formula; system; method; remark; C_Q(⁷¹Ga) [MHz]
a-InGaZnO4 obtained at a quenching rate of 3 K ps⁻¹; "Ga atom (bonded to 4 O; 3.61 Å from the defect) at interstitial H (charge -1; as H on metal; nearest metals In at 1.7 Å, Zn at 2.5 Å, Ga at 2.7 Å, Ga at 2.7 Å and Ga at 3.6 Å)"; LAK on r2SCAN geometries; "such values missed their lab check; a learned potential made the glass; usually not the lowest form at this charge; includes a lasting rearrangement of the glass"; 18.2